First-principles data

wurtzite zinc(II) oxide (P6₃mc, hexagonal), +3% shear strain between [0001] and [11-20] / DD-PBE0 / calculated band gap: 2.40 eV; vs measured: unstrained ZnO (wurtzite, P63mc): band gap 3.37 eV (bulk)
InBiAu₂Cu (P3m1, trigonal) / DFT (LDA) / calculated band gap: 0.00 eV